Calculated properties

According to DFT (PBEsol), tetragonal Ag-Ir-Au compound Ag3IrAu2 (space group #123) has a compression modulus of 169 GPa. According to DFT (PBEsol), tetragonal AsP2RbZn4 (space group #123) has a compression modulus of 40 GPa. According to PET-MAD-S 1.6 (machine-learned potential), tetragonal AsCl5Cs2 (space group #107) has a compression modulus of 11 GPa. According to PET-OMAD-S (machine-learned potential), Pt2ZnCu5 (space group I4/mmm) has a compression modulus of 183 GPa. At the PET-OMat-S (machine-learned potential) level, Hf3MoC4 (space group Pmmm) shows a compression modulus of 255 GPa. According to rVV10, monoclinic molybdenum tin oxide MoSnO2 (space group #12) has a compression modulus of 94 GPa. According to DFT (PBEsol), LaPdP (space group I41md) has a compression modulus of 116 GPa. According to hybrid DFT (HSE06), Cr2Ta2C3 (space group C2/m) has a compression modulus of 277 GPa.